DFT results

| formula | case | method | remark | ¹⁷O quadrupolar coupling constant C_Q [MHz] | EFG tensor asymmetry |
|---|---|---|---|---|---|
| amorphous Ga2O3 | O atom (bonded to 3 Ga at 1.81 to 1.91 Å), defect-free, quenched sample 3 | DFT (r2SCAN) | such values missed their lab check; a learned potential made the glass | 5.95 | 0.51 |